Computed values

Task: estimate the r²SCAN+rVV10 result for a surface O atom (bonded to 2 Hf, and to B of the adsorbate; 0.3 Å below the adsorbate-free surface's top heavy atom) beside intact adsorbed BF3 on amino-functionalized (001) facet of monoclinic-phase HfO2, carrying 3.8 NH2 bridges and 3.8 OH bridges per nm² (0.95 nm⁻² coverage) (remark: the surface is metastable, as it has a lower form).
Answer: shortest bond length O-Hf 2.03 Å, longest bond length O-Hf 2.16 Å and bond length O-B (to the adsorbate) 1.46 Å